We ran PBEsol on wolframite InTaO4 [P2/c] and found that its static ε_r is 17.6.
We ran PBEsol on RbTeS2 [P1, no. 1] and found that its static ε_r is 17.5.
We ran PBEsol on SnSiN2 [Ima2, no. 46] and found that its static ε_r is 30.5.
When K2SCl6 [Fm-3m, no. 225] is calculated with PBEsol, the static ε_r is 10.1.